Calculations on tetragonal Co2Ir (space group I4/mcm) with GGA-PBE yield an a of 5.716 Å, a c of 4.990 Å, a density ρ of 12.64 g/cm3 and a mean nearest-neighbour (NN) spacing of 2.339 Å.

With GGA-PBE, we obtain for Ta2Nb4Mn6Ni (space group R-3m) an a of 4.832 Å and a c of 27.38 Å.

Calculations on monoclinic SnSi5Ge5C (space group Pm) with GGA-PBEsol yield an a of 6.659 Å, a b of 3.821 Å, a c of 9.525 Å, a density ρ of 4.346 g/cm3, a mean nearest-neighbour (NN) spacing of 2.258 Å and a lattice angle β of the conventional cell of 90.18 degrees.

With GGA-PBE, we obtain for monoclinic NiPtTi2Si4 (space group Pm) an a of 5.416 Å, a b of 3.666 Å, a c of 6.011 Å, a density ρ of 6.426 g/cm3, a mean nearest-neighbour (NN) spacing of 2.412 Å and a lattice angle β of the conventional cell of 90.56 degrees.